- Si(111):H with one H per top Si, etch step (*Si)SiBr3 → *SiBr + SiBr2(g) (SiBr2 leaving), lateral cell area of 1.15 nm²: ωB97M-V//r2SCAN+rVV10 with a CCSD(T) cluster correction (remark: r2SCAN+rVV10 missed its lab check on barriers) barrier height 1.87 eV, ETS − E_products(ads) 0.41 eV, overall barrier including desorption (largest rise from any state to a later one) 1.87 eV
- fluorinated m-HfO2(-111) with 18.3 F/nm², ligand transfer F* + Hhfac → hfac* + HF, which hands hfac to a top Hf atom (originally bonded to 5 F and 3 O), lateral cell area of 1.31 nm²: rev-vdW-DF2//r2SCAN+rVV10 (remark: r2SCAN+rVV10 missed its lab check on barriers; the barrier may be largely the molecule's release from another site; the starting site has a lower form; the surface is metastable, as it has a lower form) ΔE‡ relative to the adsorbed state 1.17 eV, transition state energy with respect to the separated reactants 0.61 eV, reverse barrier from an intermediate 1.03 eV
- hydroxylated anatase TiO2(001) with 4.7 terminal OH/nm², etch step HCl(g) → Cl (on 1 Ti) + H (on 1 O) (HCl splitting its H-Cl bond, starting over Ti and O), lateral cell area of 1.28 nm²: RPBE//r2SCAN+rVV10 (remark: not checked against measurements) ΔE‡ relative to the adsorbed state 0.37 eV, transition state energy with respect to the separated reactants 0.44 eV, reverse barrier 0.20 eV, effective activation energy Ea,eff (largest uphill climb from any state to a later one) 0.44 eV
- Si0.5Ge0.5(100)-(2×1) with its dimer atoms each bearing one F, etch step H(g) → H (on its neighbour Si), with the surface's Ge-Si parted (the first reaction of H• near the Ge-Si back bond of (*Si)2GeF2; once the site has reacted with 1 F2), at a site where one Si atom starts bonded to Si at 2.35, Ge at 2.39, Ge at 2.39, Ge at 2.40 Å, 1.22 nm² cell: r2SCAN+rVV10 (remark: this method missed its lab check on barriers; another bond may react more easily; no saddle was found; one random arrangement of the alloy; semilocal DFT tends to lower or remove radicals' barriers) forward activation energy, relative to the initial state (IS) 0.00 eV
- clean Si(001)-2x1, Ge top layer, reaction In (second layer) + Ge (top layer) → In (top layer) + Ge (second layer) (direct exchange between the top two layers; the two bonded atoms swap places directly, with no adatom or vacancy to help), 2.36 nm² slab cell: rev-vdW-DF2//r2SCAN+rVV10 (remark: not checked against measurements) forward activation energy 0.65 eV, reverse barrier 1.30 eV
- bare tungsten(110), reaction MoCl5 → MoCl5* (between the inhibitors) at a full inhibitor layer of 1-hexene (bound by BuCHCH2 → C6H11* + ½ H2; 3.4 per nm²), lateral cell area: 1.48 nm²: rev-vdW-DF2//r2SCAN+rVV10 (remark: not checked against measurements; the adsorbed precursor is ionized, so this holds only at about one per cell; the inhibitors move aside, over an unknown barrier; the top may be a constrained point on the way into the layer) ΔE‡ (from the adsorbed state) 0.83 eV
- amorphous InGaZnO4 with a surface OH concentration of 6.9 × 10¹⁴ cm⁻², etch step *In + *OH + HF(g) + NH3(g) → *In-F + H2O(g) + NH3(g) (HF turning OH into H2O, with NH3 as the proton's relay, with its F going to In), lateral cell area of 1.16 nm²: HSE06-D3(BJ)//r2SCAN+rVV10 (remark: not checked against measurements; a barrierless path may exist; a higher saddle may lie on the way; one patch of a glass that a learned potential made; the saddle covers only a later part of the step; the surface is metastable, as it has a lower form) forward activation energy, relative to the initial state (IS) 0.04 eV, transition state energy with respect to the separated reactants -1.56 eV
- β-Si3N4(0001) with 6.0 NH2 and 6.0 NH per nm², reaction Hf-N-H* + Si2Cl6 → Hf-N-Si(SiCl3)Cl2* + HCl (next cycle's ligand exchange; following N-H* + HfCl4 → N-HfCl3* + HCl and then N-HfCl3* + NH3 → N-HfCl2(NH2)* + HCl and then N-HfCl2(NH2)* + NH3 → N-HfCl(NH2)2* + HCl and then N-HfCl(NH2)2* + NH3 → N-Hf(NH2)3* + HCl; the grafted Hf is bonded to one N and two NH2 of the surface; SiCl3 = trichlorosilyl), 1.50 nm² cell: rev-vdW-DF2//r2SCAN+rVV10 (remark: r2SCAN+rVV10 missed its lab check on barriers; a higher saddle may lie on the way; a lower path may exist) transition-state energy relative to the adsorbed state 0.50 eV, ETS relative to separated reactants -1.09 eV, reverse barrier from an intermediate 0.04 eV, overall energy barrier including desorption (largest rise from any state to a later one) 1.08 eV